DFT results

RbY2AgS4 in Cmcm was studied in r²SCAN+rVV10, where its occupied S 3p band center relative to the valence band maximum equals -2.40 eV.
PuSe2IBr in P-1 was studied in r²SCAN+rVV10, where its occupied I 5p band center relative to the valence band maximum equals -1.77 eV, its number of 4p electrons per bromine atom in filled states equals 5.2 and its occupied Br 4p band center relative to the valence band maximum equals -2.63 eV.
Within r²SCAN, Mn2GaCr3Se8 in R-3m is found to have an occupied Cr 3d band center relative to the valence band maximum of -2.30 eV, a number of 4p electrons per selenium atom in filled states of 4.7 and an occupied Se 4p band center relative to the valence band maximum of -2.96 eV.
RbEuBi in P4/nmm was studied in r²SCAN+rVV10, where its occupied Bi 6s band center relative to the valence band maximum equals -10.19 eV, its number of 6p electrons per bismuth atom in filled states equals 4.1 and its occupied Bi 6p band center relative to the valence band maximum equals -1.61 eV.
Within r²SCAN+rVV10, Ta2SiTe4 in P21/c is found to have an occupied Te 5p band center relative to the valence band maximum of -3.57 eV.
CsYFeS3 in P21/m was studied in r²SCAN+rVV10, where its occupied S 3p band center relative to the valence band maximum equals -3.22 eV.
Within r²SCAN+rVV10, FrCeTe2 in R-3m is found to have an occupied Te 5p band center relative to the valence band maximum of -1.97 eV.
Ba3CeInS6 in R-3c was studied in r²SCAN+rVV10, where its occupied In 5s band center relative to the valence band maximum equals -7.50 eV, its number of 5p electrons per indium atom in filled states equals 1.6, its number of 3p electrons per sulfur atom in filled states equals 5.1 and its occupied S 3p band center relative to the valence band maximum equals -3.08 eV.
Within r²SCAN+rVV10, Ca11GaSb9 in Iba2 is found to have an occupied Sb 5p band center relative to the valence band maximum of -1.82 eV.
Within r²SCAN+U+rVV10, Tl2VHCl6 in P21/c is found to have an occupied H 1s band center relative to the valence band maximum of -6.51 eV, a number of 3p electrons per chlorine atom in filled states of 5.4 and an occupied Cl 3p band center relative to the valence band maximum of -2.53 eV.
Within r²SCAN+U, RbLiUCl6 in P-31c is found to have an occupied Cl 3p band center relative to the valence band maximum of -2.38 eV.
BaCaIn2Cl6 in R3 was studied in r²SCAN+rVV10, where its occupied Cl 3p band center relative to the valence band maximum equals -2.52 eV.
Within r²SCAN+U+rVV10, PbMnIn2Br6 in P21/c is found to have an occupied In 5s band center relative to the valence band maximum of -2.25 eV, a number of 5p electrons per indium atom in filled states of 0.9, a number of 4p electrons per bromine atom in filled states of 5.4 and an occupied Br 4p band center relative to the valence band maximum of -2.51 eV.
KGdGeSe4 in P21 was studied in r²SCAN+rVV10, where its occupied Ge 4s band center relative to the valence band maximum equals -9.41 eV, its number of 4p electrons per germanium atom in filled states equals 2.3, its number of 4p electrons per selenium atom in filled states equals 4.6 and its occupied Se 4p band center relative to the valence band maximum equals -1.85 eV.
K2LaBr5 in Pnma was studied in r²SCAN+rVV10, where its occupied Br 4p band center relative to the valence band maximum equals -1.12 eV.
La3NiFeS7 in P63 was studied in r²SCAN, where its occupied Fe 3d band center relative to the valence band maximum equals -3.77 eV, its number of 3p electrons per sulfur atom in filled states equals 4.8 and its occupied S 3p band center relative to the valence band maximum equals -2.28 eV.
Within r²SCAN+rVV10, KPb2SbCl8 in P2/m is found to have an occupied Sb 5s band center relative to the valence band maximum of -7.45 eV, a number of 5p electrons per antimony atom in filled states of 1.9, a number of 3p electrons per chlorine atom in filled states of 5.5 and an occupied Cl 3p band center relative to the valence band maximum of -2.50 eV.
K3Sr2US6 in C2/m was studied in r²SCAN+rVV10, where its occupied S 3p band center relative to the valence band maximum equals -1.63 eV.
Within r²SCAN+rVV10, monoclinic K2TeBr6 in P21/c is found to have an occupied Br 4p band center relative to the valence band maximum of -1.64 eV.
LiTlZnCl4 in P21/m was studied in r²SCAN+rVV10, where its occupied Cl 3p band center relative to the valence band maximum equals -1.50 eV.
Within r²SCAN, NaLi2CeSb2 in P-3m1 is found to have an occupied Sb 5p band center relative to the valence band maximum of -1.76 eV.
FeSn3Te in Pm-3m was studied in r²SCAN+rVV10, where its occupied Te 5s band center relative to the valence band maximum equals -10.72 eV, its number of 5p electrons per tellurium atom in filled states equals 4.5 and its occupied Te 5p band center relative to the valence band maximum equals -2.05 eV.
Within r²SCAN+rVV10, K3Ba2NpS6 in C2/m is found to have an occupied Np 5f band center relative to the valence band maximum of -1.00 eV, a number of 3p electrons per sulfur atom in filled states of 5.0 and an occupied S 3p band center relative to the valence band maximum of -1.52 eV.
Ba3GeAs4 in Pnma was studied in r²SCAN+rVV10, where its occupied As 4s band center relative to the valence band maximum equals -9.80 eV, its number of 4p electrons per arsenic atom in filled states equals 4.2 and its occupied As 4p band center relative to the valence band maximum equals -1.73 eV.
BiMnIn2S6 in P-1 was studied in r²SCAN, where its occupied In 5s band center relative to the valence band maximum equals -6.61 eV, its number of 5p electrons per indium atom in filled states equals 1.5, its number of 3p electrons per sulfur atom in filled states equals 4.7 and its occupied S 3p band center relative to the valence band maximum equals -2.44 eV.
Cs4La3BiS8 in R-3m was studied in r²SCAN+rVV10, where its occupied Bi 6s band center relative to the valence band maximum equals -9.38 eV, its number of 6p electrons per bismuth atom in filled states equals 2.1, its number of 3p electrons per sulfur atom in filled states equals 4.9 and its occupied S 3p band center relative to the valence band maximum equals -1.14 eV.
SrAcAgSe3 in P21/m was studied in r²SCAN+rVV10, where its occupied Se 4p band center relative to the valence band maximum equals -2.01 eV.
Ge3TeSe2 in P3m1 was studied in r²SCAN+rVV10, where its occupied Te 5p band center relative to the valence band maximum equals -3.35 eV, its number of 4p electrons per selenium atom in filled states equals 4.3 and its occupied Se 4p band center relative to the valence band maximum equals -3.61 eV.
CsBaPuCl6 in P-31c was studied in r²SCAN+U, where its occupied Pu 5f band center relative to the valence band maximum equals -0.55 eV, its number of 3p electrons per chlorine atom in filled states equals 5.6 and its occupied Cl 3p band center relative to the valence band maximum equals -2.63 eV.
CsBiBr4 in P21/c was studied in r²SCAN+rVV10, where its occupied Br 4p band center relative to the valence band maximum equals -1.43 eV.
Within r²SCAN+rVV10, C7H7Cl5Ru in P-1 is found to have an occupied Cl 3p band center relative to the valence band maximum of -3.14 eV.
Within r²SCAN+rVV10, CaYCuTe3 in Cmcm is found to have an occupied Te 5p band center relative to the valence band maximum of -2.81 eV.